How well do first-principles methods describe Bi4Ti3O12 (I4/mmm)?

### Density
| source | value | notes |
|---|---|---|
| r2SCAN+rVV10 | 8.27 g/cm³ | calculated |
| r2SCAN | 8.18 g/cm³ | calculated |
| r2SCAN+D3(BJ) | 8.246 g/cm³ | calculated |
| HSE06 | 8.24 g/cm³ | calculated |
| expt. | 7.96 g/cm³ | tetragonal |

### Lattice constant a
| source | value | notes |
|---|---|---|
| r2SCAN+D3(BJ) | 3.808 Å | calculated |
| r2SCAN | 3.817 Å | calculated |
| expt. | 3.866 Å | Aurivillius, I4/mmm |